First-principles data

crystal; symmetry; system; theory; result
wurtzite AlN; P6_3mc; gold incorporated on the aluminum sublattice (Au_Al), spin-3/2 defect with charge +1 in a roughly C_3v configuration; r2SCAN on HSE06 geometries; "net spin on all the Al atoms 0.08 electrons; net spin on all the Au atoms 0.81 electrons; net spin on all the N atoms 2.11 electrons"
alpha-Al2O3; R-3c; pair made of calcium incorporated on the aluminum sublattice and chlorine incorporated on the oxygen sublattice (Ca_Al–Cl_O), charge state +2, total spin 1, approximate point group C1; hybrid DFT (HSE06); "net spin on all the Al atoms -0.03 electrons; net spin on all the Ca atoms 0.03 electrons; net spin on all the Cl atoms 0.01 electrons; net spin on all the O atoms 1.99 electrons"